Calculated properties

a learned potential, Reuss's bound at 300 K, on a structure that the potential relaxed and DFT didn't run on rhombohedral Ca-Pr-Pd-Zn compound CaPrPdZn3 (#160) finished: Reuss bulk modulus at 300 K by a learned potential = 65.4 GPa
a learned potential, Reuss's bound at 300 K, on a structure that the potential relaxed and DFT didn't run on cubic Dy3InN (dysprosium indium nitride) (#221) finished: Reuss bulk modulus at 300 K by a learned potential = 93.8 GPa
PET-OMat, Reuss's bound at 300 K (on a structure that the potential relaxed and DFT didn't) run on tetragonal YZrSb (yttrium zirconium antimonide) (#139) finished: Reuss bulk modulus at 300 K by a learned potential = 77 GPa
a learned potential, Reuss's bound at 300 K, on a structure that the potential relaxed and DFT didn't run on orthorhombic TlCu3Te3 (thallium copper telluride) (#69) finished: Reuss bulk modulus at 300 K by a learned potential = 32.1 GPa